Calculations on a Zn atom (bonded to 4 O; 3.81 Å from the defect) at an O vacancy holding two H (charge +2; as one H on metal and a hydroxyl; the missing O was bonded to 4 In; nearest metals In at 2.3 Å, In at 2.3 Å, In at 2.3 Å, In at 2.6 Å and Ga at 3.6 Å) in amorphous InGaZnO4 of low density (5.53 g/cm³) with HSE06 on r²SCAN geometries (remark: such values missed their lab check; a learned potential made the glass) yield a QCC C_Q for Zn-67 of 26.9 MHz.